Calculated properties

r2SCAN+rVV10 gives a full inhibitor layer of pyridine (bound by pyridine + H* → C5H6N*) on amorphous WO3 with 4.1 OH per nm² (a model of tungsten's native oxide) (1.46 nm² cell, 1.4 molecules per nm²) (remark: one more molecule would fit; one patch of a glass that a learned potential made; this layer may not form) a HOMO level of the slab relative to vacuum of -5.97 eV and a LUMO energy of the slab relative to the vacuum level of -3.25 eV. rev-vdW-DF2 predicts that the band of the symmetric C-H stretch of CH3 bonded to N (6 modes per cell) at the reacting site after the step Ge-H* + Hf(NMe2)4 → Ge-Hf(NMe2)3* + HNMe2 on Ge(100)-(2×1), with one H on each dimer atom (1.3 nm² cell) (remark: not checked against measurements; the product may have lower forms) has an IR intensity per cell from the dynamic dipole normal to the surface of 75 km/mol. HSE06 hybrid DFT gives interstitial H near the interface of SiO2 on Si(001) (model 2) (7.3 Å into the Si from interface 1, bonded to 2 Si at charge +1, bonded to 1 Si at charge -1) (remark: one site in one model; a metastable level; this method missed its lab check) a vertical transition level relative to the Si valence band maximum, q = +1 → 0 of 1.04 eV, a reorganisation energy released in charge state 0 after vertical charge transition from +1 of 0.09 eV, a vertical transition level relative to the Si valence band maximum, q = 0 → +1 of 0.87 eV, a reorganisation energy released in charge state +1 after vertical charge transition from 0 of 0.08 eV and an offset ΔQ of the potential energy minima in the configuration coordinate diagram, +1/0 of 1.3 amu^½ Å. DD-RSH-CAM predicts that a silicon dopant on a hafnium site (Si_Hf) in baddeleyite-type hafnium dioxide (remark: the carriers may be the host's own; a charge may not be stable) has a (+2/+4) CTL above the VBM of 1.18 eV, a (+2/+4) CTL below the CBM of 5.61 eV, a (0/+2) CTL above the VBM of 1.91 eV and a (0/+2) CTL below the CBM of 4.87 eV.